First-principles data

Task: estimate the r²SCAN+rVV10 with HSE06 band edges result for Cl on the N site in h-BN (space group P6_3/mmc) (remark: a charge may not be stable; such peaks were too low in GaN).
Answer: peak emission energy Eem for electron capture at charge +1 (if radiative) 1.80 eV

Task: estimate the r²SCAN with HSE06 band edges result for Ni on the Y site in Al3YN4 (space group Cm) (ordered alloy) (remark: such peaks were too low in GaN; this method missed its lab check on levels).
Answer: luminescence band maximum for radiative capture of a hole by the defect with charge -1 1.74 eV

Task: estimate the r²SCAN with HSE06 band edges result for Ru on Zr's site in ZrO2 (space group Pca21) (remark: such peaks were too low in GaN).
Answer: luminescence band maximum for radiative capture of a hole by the defect with charge -1 2.04 eV

Q: What does r²SCAN with HSE06 band edges + a polaron self-interaction correction give for Hf on the B site in Al7BN8 (space group Cm) (ordered alloy) (remark: such peaks were too low in GaN; this method missed its lab check on levels)?
A: The luminescence band maximum for radiative capture of a hole by the defect with charge 0 is 3.41 eV.

Task: estimate the r²SCAN+rVV10 with HSE06 band edges result for interstitial Zn in 2H-WSe2 (space group P6_3/mmc) (remark: a lower state may be missing; such peaks were too low in GaN).
Answer: luminescence band maximum for radiative capture of a hole by the defect with charge 0 0.77 eV

Task: estimate the r²SCAN with HSE06 band edges result for interstitial Cu in rock-salt MgO (remark: a lower state may be missing; such peaks were too low in GaN).
Answer: peak emission energy Eem for electron capture at charge +2 (if radiative) 4.19 eV

Q: What does r²SCAN+rVV10 with HSE06 band edges give for Hf on the Mo site in 2H-MoTe2 (space group P6_3/mmc) (remark: such peaks were too low in GaN)?
A: The luminescence band maximum for radiative capture of a hole by the defect with charge -2 is 0.64 eV.

Task: estimate the r²SCAN with HSE06 band edges result for interstitial O in ordered Sc0.125Al0.875N (space group Cm) (ordered alloy) (remark: a lower state may be missing; such peaks were too low in GaN).
Answer: luminescence band maximum for radiative capture of a hole by the defect with charge -2 1.39 eV

Q: What does r²SCAN with HSE06 band edges give for interstitial Co in tetragonal TiPbO3 (remark: a lower state may be missing; such peaks were too low in GaN)?
A: The luminescence band maximum for radiative capture of a hole by the defect with charge +1 is 1.06 eV.

Q: What does r²SCAN with HSE06 band edges give for interstitial K in diamond (C) (remark: the carriers may be the host's own; a lower state may be missing; not converged with the cell's size; such peaks were too low in GaN)?
A: The luminescence band maximum for radiative capture of a hole by the defect with charge 0 is 2.61 eV.

Task: estimate the r²SCAN+rVV10 with HSE06 band edges result for P on the Cd site in wurtzite CdSe (space group P6_3mc) (remark: a charge may not be stable; such peaks were too low in GaN).
Answer: peak emission energy Eem for electron capture at charge +2 (if radiative) 0.90 eV

Q: What does r²SCAN with HSE06 band edges give for S on the O site in Si2ON2 (space group Cmc2_1) (remark: such peaks were too low in GaN)?
A: The luminescence band maximum for radiative capture of a hole by the defect with charge -2 is 3.84 eV.

Task: estimate the r²SCAN with HSE06 band edges result for interstitial N in HfZrO4 (space group P21) (an ordered alloy) (remark: a lower state may be missing; such peaks were too low in GaN).
Answer: peak emission energy Eem for electron capture at charge 0 (if radiative) 1.56 eV

Q: What does r²SCAN with HSE06 band edges give for Mn on the Si site in 3C-SiC (remark: such peaks were too low in GaN; this method missed its lab check on levels)?
A: The luminescence band maximum for radiative capture of a hole by the defect with charge 0 is 1.23 eV.

Task: estimate the r²SCAN with HSE06 band edges result for interstitial C in tetragonal TiBaO3 (remark: the perfect host is probably unstable at 0 K; a lower state may be missing; such peaks were too low in GaN).
Answer: luminescence band maximum for radiative capture of a hole by the defect with charge 0 1.27 eV

Q: What does r²SCAN with HSE06 band edges give for interstitial C in alpha-Al2O3 (space group R-3c) (remark: a lower state may be missing; such peaks were too low in GaN)?
A: The luminescence band maximum for radiative capture of a hole by the defect with charge 0 is 2.47 eV.

Task: estimate the r²SCAN with HSE06 band edges + a polaron self-interaction correction result for B on the Al site in YAG (Al5Y3O12) (space group Ia-3d) (Wyckoff position 24d, coordinated by 4 O at an average distance of 1.77 Å) (remark: a charge may not be stable; such peaks were too low in GaN).
Answer: peak emission energy Eem for electron capture at charge +1 (if radiative) 3.19 eV

Task: estimate the r²SCAN with HSE06 band edges result for Si on the Zn site in zinc-blende ZnSe (remark: a charge may not be stable; such peaks were too low in GaN).
Answer: luminescence band maximum for radiative capture of a hole by the defect with charge +1 1.02 eV

Q: What does r²SCAN with HSE06 band edges give for Se on the O site in B-Ta2O5 (space group C2/c) (8f Wyckoff site, 2 Ta neighbours, mean distance 1.92 Å) (remark: such peaks were too low in GaN)?
A: The luminescence band maximum for radiative capture of a hole by the defect with charge 0 is 1.65 eV.

Task: estimate the r²SCAN with HSE06 band edges result for interstitial N in zinc-blende GeSi (space group F-43m) (remark: a lower state may be missing; such peaks were too low in GaN).
Answer: luminescence band maximum for radiative capture of a hole by the defect with charge -1 0.44 eV

Task: estimate the r²SCAN with HSE06 band edges result for C on the Sc site in cubic Sc2O3 (Wyckoff position 24d, coordinated by 6 O at an average distance of 2.12 Å) (remark: such peaks were too low in GaN; this method missed its lab check on levels).
Answer: luminescence band maximum for radiative capture of a hole by the defect with charge -1 2.06 eV

Q: What does r²SCAN+rVV10 with HSE06 band edges give for W on the In site in zinc-blende InP (space group F-43m) (remark: such peaks were too low in GaN)?
A: The luminescence band maximum for radiative capture of a hole by the defect with charge 0 is 1.05 eV.

Q: What does r²SCAN with HSE06 band edges give for interstitial Co in B4C (space group Cm) (remark: a lower state may be missing; such peaks were too low in GaN)?
A: The peak emission energy Eem for electron capture at charge +1 (if radiative) is 1.89 eV.

Task: estimate the r²SCAN with HSE06 band edges result for Ti on Al's site in InAl7N8 (space group Cm) (an ordered alloy, on the 4b site with 4 N neighbours at a mean 1.90 Å) (remark: such peaks were too low in GaN; this method missed its lab check on levels).
Answer: luminescence band maximum for radiative capture of a hole by the defect with charge 0 2.82 eV

Task: estimate the r²SCAN with HSE06 band edges + a polaron self-interaction correction result for interstitial Si in rutile TiO2 (space group P4_2/mnm) (remark: a lower state may be missing; such peaks were too low in GaN).
Answer: luminescence band maximum for radiative capture of a hole by the defect with charge +3 2.56 eV

Task: estimate the r²SCAN with HSE06 band edges result for interstitial As in cubic Y2O3 (remark: a lower state may be missing; such peaks were too low in GaN).
Answer: luminescence band maximum for radiative capture of a hole by the defect with charge -1 1.61 eV

Q: What does r²SCAN with HSE06 band edges give for interstitial Ti in CuAu-ordered GaAlAs2 (space group P-4m2) (an ordered alloy) (remark: a lower state may be missing; such peaks were too low in GaN)?
A: The peak emission energy Eem for electron capture at charge +2 (if radiative) is 1.17 eV.

Task: estimate the r²SCAN with HSE06 band edges + a polaron self-interaction correction result for Na on the Zn site in GaInZnO4 (space group R3m) (remark: such peaks were too low in GaN; this method missed its lab check on levels).
Answer: peak emission energy Eem for electron capture at charge 0 (if radiative) 1.52 eV

Q: What does r²SCAN with HSE06 band edges give for vanadium (V, which isn't a vacancy) on Si's site in α-quartz SiO2 (space group P3221) (remark: such peaks were too low in GaN; this method missed its lab check on levels)?
A: The peak emission energy Eem for electron capture at charge +1 (if radiative) is 3.28 eV.

Task: estimate the r²SCAN with HSE06 band edges result for interstitial B in alpha-BeO (remark: a lower state may be missing; the guest may have taken a host atom's site; an unsure finite-size correction; such peaks were too low in GaN).
Answer: luminescence band maximum for radiative capture of a hole by the defect with charge +2 1.80 eV

Q: What does r²SCAN with HSE06 band edges + a polaron self-interaction correction give for F on the O site in TiZrPb2O6 (space group R3m) (occupying the 9b position, with site-to-neighbor distances to 1 Ti and 1 Zr averaging 2.05 Å) (remark: such peaks were too low in GaN; this method missed its lab check on levels)?
A: The luminescence band maximum for radiative capture of a hole by the defect with charge 0 is 2.45 eV.

Q: What does r²SCAN with HSE06 band edges give for Ba on Ga's site in zinc-blende GaAs (space group F-43m) (remark: such peaks were too low in GaN; this method missed its lab check on levels)?
A: The peak emission energy Eem for electron capture at charge 0 (if radiative) is 0.37 eV.